Computed values

Compound  Space group  Case  Theory  Remark  Result
La0.875Bi0.125VO4  I41/amd  random solid solution  HSE06  -  calculated band gap 4.54 eV
tetragonal AuPd3Zn4  P4/mmm  197Au Mössbauer resonance  r2SCAN  -  quadrupole splitting (Au) 0.91 mm/s; field gradient Vzz (Au) 8.56 ×10²¹ V/m²; field gradient's asymmetry (Au) 0.00
trigonal BaIrO6Ti  P312  193Ir Mössbauer resonance  r2SCAN  -  quadrupole splitting (Ir) 0.28 mm/s; field gradient Vzz (Ir) 1.81 ×10²¹ V/m²; field gradient's asymmetry (Ir) 0.35
orthorhombic Ir2Te2Y5  Cmce  193Ir Mössbauer resonance  r2SCAN+rVV10  -  quadrupole splitting (Ir) 2.05 mm/s; field gradient Vzz (Ir) 13.1 ×10²¹ V/m²; field gradient's asymmetry (Ir) 0.32
monoclinic FeRb3Se4  C2  -  r2SCAN+rVV10  -  electron density of states mass 2.9 m_e; effective density of conduction states at 300 K 1.3e+20 per cm³; distance to the next conduction band of its spin 0.04 eV; hole mass 3.1 m_e; hole density of states mass 3.9 m_e; effective density of valence states at 300 K 1.9e+20 per cm³
monoclinic In2SeTe2  Cc  -  r2SCAN+rVV10  -  rms displacement along one axis at 298 K (In) 0.135 Å; rms displacement along one axis at 298 K (Te) 0.128 Å; rms displacement along one axis at 298 K (Se) 0.157 Å
hexagonal PtSi  P63/mmc  -  r2SCAN  -  field gradient Vzz (Pt) -13.5 ×10²¹ V/m²; field gradient's asymmetry (Pt) 0.00
orthorhombic CrCs3F7  Pbam  -  r2SCAN + SOC  -  magnetic anisotropy constant 0.012 MJ/m³; magnetic anisotropy energy 0.016 meV per magnetic atom
rhombohedral Ba2BiO6Sb  R-3  O-site vacancy (V_O)  DD-RSH-CAM  -  transition level below conduction band (0/-2) 0.70 eV
Ca2Zr3O8  C2/m  Cl on O's site, site 4i at 0.4 0 0.57, in the growth that favours it most  r2SCAN with HSE06 band edges  further charges may be stable  formation energy with Fermi level in mid gap -0.63 eV
orthorhombic FeNbV  Imma  -  r2SCAN + SOC  -  orbital moments (spins along a, Nb) -0.013 μB; orbital moments (spins along a, V) -0.014 μB; orbital moments (spins along a, Fe) 0.036 μB; orbital moments (spins along c, Fe) 0.041 μB
orthorhombic O20Sn7Ti3  Cmmm  Al-on-Sn substitution (Al_Sn), 2c position, (x, y, z) = (0.5, 0, 0.5), growth chemical potentials minimizing the defect's E_form  r2SCAN with HSE06 band edges  further charges may be stable  formation energy with Fermi level in mid gap 0.81 eV
monoclinic BiOsSe  P21/c  -  r2SCAN  -  quadrupole coupling size (Os) 200 MHz; highest NQR line (Os) 102 MHz
orthorhombic AgMgO4V  Pnma  Ag-on-Mg antisite defect (Ag_Mg), in equilibrium with the host's decomposition products  r2SCAN with HSE06 band edges  -  formation energy with Fermi level in mid gap -0.12 eV
Li4TaNb3O12  R3  Li on Nb's site, site 3a at 0 0 0.11, in the growth that favours it most  r2SCAN with HSE06 band edges  further charges may be stable  formation energy with Fermi level at valence band top (charge +2) 3.37 eV; formation energy with Fermi level at valence band top (charge +1) 3.43 eV; formation energy with Fermi level at valence band top (charge 0) 5.32 eV; formation energy with Fermi level at valence band top (charge -1) 7.44 eV; formation energy with Fermi level at valence band top (charge -2) 9.97 eV; formation energy with Fermi level at valence band top (charge -4) 13.48 eV
rhombohedral CuF12Rb6  R-3  -  r2SCAN  -  distance to the conduction bottom of the other spin 1.46 eV
Cr3Mn on top of SiO2  -  -  r2SCAN  a learned potential made the glass  unrelaxed work of separation 1.531 J/m²
Rb2CaPd3F12  P-1  -  r2SCAN  -  distance to the next valence band of its spin 0.02 eV
HgAt2O6  P21  -  r2SCAN  -  field gradient Vzz (Hg) -26.0 ×10²¹ V/m²; field gradient's asymmetry (Hg) 0.10; quadrupole coupling size (Hg) 244 MHz; highest NQR line (Hg) 122 MHz
tetragonal BGeLiO4  I-4  Al-on-Ge substitution (Al_Ge), at the defect's most favorable μ limit  r2SCAN with HSE06 band edges  further charges may be stable  formation energy with Fermi level in mid gap 0.57 eV
orthorhombic AuBaGa2  Cmcm  -  r2SCAN  -  quadrupole coupling size (Au) 179 MHz; highest NQR line (Au) 102 MHz
hexagonal tungsten bronze-type AlF3  -  Ti-on-Al substitution (Ti_Al), Wyckoff 8d, x = 0.25, y = 0.25, z = 0, optimal growth conditions for forming this defect  r2SCAN with HSE06 band edges  -  formation energy with Fermi level at valence band top (charge +1) -4.86 eV; formation energy with Fermi level at valence band top (charge 0) 0.41 eV; formation energy with Fermi level at valence band top (charge -1) 9.19 eV
tetragonal MnRu2Sn  P4/mmm  -  r2SCAN + SOC  -  magnetic anisotropy constant 0.019 MJ/m³; magnetic anisotropy energy 0.0073 meV per magnetic atom
monoclinic Cu2S3Si  Cc  neutral Si-site vacancy (V_Si), silicon-rich environment  r2SCAN  -  unrelaxed formation energy 3.65 eV
VFe2Rh5  Pbam  -  r2SCAN + SOC  -  orbital moments (spins along c, Fe) 0.063 μB; orbital moments (spins along a, Fe) 0.059 μB
vertical In2Se3-oct/GeBi2Te4 heterostructure of monolayers  -  -  r2SCAN+rVV10 with HSE06 band edges  unreliable, as it has next to no gap  electron barrier from the lower sheet into the upper -0.461 eV
monoclinic AuPd4Sb  C2/m  -  r2SCAN  -  field gradient Vzz (Au) 13.7 ×10²¹ V/m²; field gradient's asymmetry (Au) 0.02; quadrupole coupling size (Au) 181 MHz; highest NQR line (Au) 90.5 MHz
tetragonal I2K2ORb2  I4/mmm  Ba-on-K substitution (Ba_K), at the defect's most favorable μ limit  r2SCAN+rVV10 with HSE06 band edges  further charges may be stable  formation energy with Fermi level in mid gap 0.37 eV
triclinic MnO8Os2  P-1  -  r2SCAN  -  Neel temperature 132 K; mean field temperature 178 K; magnon bandwidth 29 meV
Hf2Rh5Ir  Pbam  193Ir Mössbauer spectrum  r2SCAN  -  quadrupole splitting (Ir) -1.12 mm/s; field gradient Vzz (Ir) -7.25 ×10²¹ V/m²; field gradient's asymmetry (Ir) 0.09
hexagonal Co3GeY2  P63/mmc  -  r2SCAN + SOC  -  magnetic anisotropy constant -0.51 MJ/m³; magnetic anisotropy energy -0.10 meV per magnetic atom
monoclinic BeCuGaSe3  Cm  -  r2SCAN  -  rms displacement along one axis at 0 K (Cu) 0.051 Å; rms displacement along one axis at 0 K (Be) 0.070 Å; rms displacement along one axis at 0 K (Ga) 0.043 Å; rms displacement along one axis at 0 K (Se) 0.041 Å